DFT results

Compound & Space group & Case & experiment & Functional & Result \\
\hline
Re$_2$GaC & #194 & P = 5 GPa & - & TASK & density of states within about 0.2 eV of the Fermi energy 0.702 states/eV per atom \\
TaV$_3$Ni$_4$ & #25 & cell parameters taken from TaV$_3$Pd$_4$ & - & PBEsol & density of states within about 0.2 eV of the Fermi energy 0.918 states/eV per atom \\
Sr$_4$OSe$_3$ & #123 & - & - & SevenNet-0 (machine-learned potential) & lowest q = 0 optical phonon frequency ν$_{opt}$ (minus sign if imaginary) -136.6 cm⁻¹ \\
BaLi$_4$P$_2$ & #65 & - & - & rev-vdW-DF2 & enthalpy of formation -0.69 eV atom⁻¹ \\
W4Mn3 & R-3m & - & - & PBEsol & density of states within about 0.2 eV of the Fermi energy 0.823 states/eV per atom; spin polarization near the Fermi level 40.58 %; polycrystalline shear modulus in the Voigt-Reuss-Hill approximation 116.2 GPa; Hill-averaged Young's modulus 305.6 GPa; elastic modulus C$_{11}$ 434.9 GPa; elastic modulus C$_{12}$ 206.6 GPa \\
MgCdSn$_2$O$_4$ & #65 & - & - & r²SCAN & calculated density 6.471 g/cm³; average nearest-neighbor distance 2.270 Å; unit-cell parameter a 6.700 Å; cell parameter along the b axis 9.908 Å; unit-cell parameter c 3.387 Å; mean bond length between the Sn site and its 6 nearest neighbours 2.438 Å \\
Ta$_2$O$_5$ & #62 & cell parameters taken from V$_2$O$_5$ & unstrained Ta2O5 (phase not stated): band gap = 3.9 eV & LC-ωPBE & calculated E$_{gap}$ 10.34 eV \\
Mn$_3$Cd$_{11}$ & #12 & - & - & PBEsol+DMFT & calculated E$_{gap}$ 0.00 eV \\